Co2Sn3Pb [Fmm2, #42] (at 8 GPa) was studied in HISS+SOC, where its calculated band-gap energy equals 0.0 eV. Mg4Pt3AuAl2 [C2] was studied in r2SCAN+SOC, where its calculated band-gap energy equals 0.0 eV. YIrRh2C [P4/mmm, #123] was studied in r2SCAN+D3(BJ)-ATM, where its calculated band-gap energy equals 0.0 eV. Within DFT-PBEsol, CaNi2P2 [I4/mmm, #139] is found to have a calculated band-gap energy of 0.0 eV. NbV2 [I41/amd] was studied in DFT (LDA), where its calculated band-gap energy equals 0.0 eV. InAl3P3As [R3m] was studied in DFT-HSE06, where its calculated band-gap energy equals 1.9 eV. Within OFR2, LaCu2GaGe [I4mm, #107] (on the lattice of LaRh2GaGe) is found to have a calculated band-gap energy of 0.0 eV. MnAl5 [P-62m] (+1.5% biaxial strain in the (0001) plane, other dimensions held) was studied in SCAN, where its calculated band-gap energy equals 0.0 eV. Within B1WC, GaAl3As3Sb [P3m1] (-1.2% biaxial strain in the (0001) plane) is found to have a calculated band-gap energy of 1.0 eV. Within vdW-DF, Mg2Zn2Se3Te [C2] (on the lattice of Cd2Zn2Se3Te) is found to have a calculated band-gap energy of 1.5 eV. Within HSE12s, NaHgSbS4 [I-4, #82] is found to have a calculated band-gap energy of 2.8 eV. Within rVV10, Y5C [R-3m] is found to have a calculated band-gap energy of 0.0 eV. Rb2TeBr5Cl [I4, #79] was studied in DFT-PBEsol, where its calculated band-gap energy equals 2.0 eV. PtRhCu2 [Cmmm, #65] was studied in HISS, where its calculated band-gap energy equals 0.0 eV. BaSrLa4Mg2O10 [I422] was studied in HISS, where its calculated band-gap energy equals 5.8 eV. Within mBEEF, MgYAu2Zn2 [P-3m1, #164] is found to have a calculated band-gap energy of 0.0 eV. Within r2SCAN+SOC, ZrGa2 [P6/mmm, #191] (+1.5% shear strain between [0001] and [11-20]) is found to have a calculated band-gap energy of 0.0 eV. Mg2HgZn3Se6 [P3m1] was studied in optB88-vdW, where its calculated band-gap energy equals 0.4 eV. Y2AgCu [P4/mmm, #123] was studied in N12, where its calculated band-gap energy equals 0.0 eV. Sr2SCl2 [R-3m, #166] was studied in r2SCAN+D3(BJ), where its calculated band-gap energy equals 4.2 eV. ScAlN2 [R3m, #160] (+2% biaxial strain in the (0001) plane) was studied in DFT-HSE06, where its calculated band-gap energy equals 4.1 eV. TiCu [Pmmm, #47] (on the lattice of TiIr) was studied in DFT-HSE06, where its calculated band-gap energy equals 0.0 eV. Within DFT-PBEsol, NiAu3 [P63/mmc, #194] is found to have a calculated band-gap energy of 0.0 eV. Within HISS, Ga2AlIn2As5 [R3m, #160] is found to have a calculated band-gap energy of 1.3 eV.